First-principles data

CdHgZnTe3 (P3m1) by PBE+D3(BJ) → mean atomic volume 33.1 Å³/atom
VWSSe3 (P3m1) by PBE+D3(BJ) → mean density of states in a window of roughly ±0.2 eV centred on EF 0.226 states/eV per atom, spin polarization near the Fermi level -22.89 %, largest local spin magnetic moment μ_spin 0.835 μB
ZrRuN2 (P-6m2) by TPSS (remark: doubtful) → average electron speed at the Fermi level 2.696 10⁵ m/s
MgCd3O4 (P3m1) by BLYP → mean atomic volume 16.4 Å³/atom